Calculated properties

When Hg4MnIn2Te8 (I-4m2) is calculated with a learned potential, on slabs that it relaxed and DFT didn't, the area-weighted surface energy of the Wulff shape (MLIP-relaxed slabs, no DFT relaxation) is 0.34 J/m², the area fraction of the dominant facet family in the Wulff shape (MLIP-relaxed slabs, no DFT relaxation) is 45 %, the flatness of the equilibrium crystal shape from slabs relaxed with a machine-learning potential rather than DFT is 1.07, the elongation of the Wulff polyhedron based on surface slabs relaxed by a machine-learned force field instead of DFT is 1 and the Wulff shape sphericity (MLIP-relaxed slabs, no DFT relaxation) is 0.92. When Cd₄Te₃S (No. 25) is calculated with HSE06 hybrid DFT, the calculated smallest valence-to-conduction band separation at the same k-point is 1.35 eV and the calculated Eg (with SOC) is 1.14 eV. We ran HSE06, as a correction to r2SCAN on Pb₂HfTiO₆(110) surface (No. 107) and found that its electron affinity (EA) from the HSE06 hybrid functional is 2.07 eV and its ionization energy of the lowest-energy surface (HSE06) is 5.48 eV. We ran BEEF-vdW on Gd₃Ga₅O₁₂ garnet and found that its calculated density is 6.77 g/cc and its energy relative to competing phases is -43 meV atom⁻¹. When it is measured, the density is 7.05 g/cm³ (garnet, single crystal). We ran GGA-PBEsol on K3Ta(O2)4 (I-42m) and found that its total magnetic moment per atom is 0.0 μB/atom. When SnVO4 (Cmmm) is calculated with r2SCAN+U, the calculated density is 5.91 g/cc and the energy relative to competing phases is 27 meV atom⁻¹. We ran r2SCAN meta-GGA on MgCoNi (No. 63) and found that its bulk modulus is 124 GPa. When Zr2Mn3Ir (R-3m) is calculated with r2SCAN meta-GGA (remark: the magnetic order is undecided), the largest atomic magnetic moment is 3.22 Bohr magnetons, the saturation magnetization is 0.29 T, the absolute spin polarisation at the Fermi level is 15 % and the ferromagnetic stabilization energy relative to the lowest competing magnetic order is -7 meV per magnetic atom.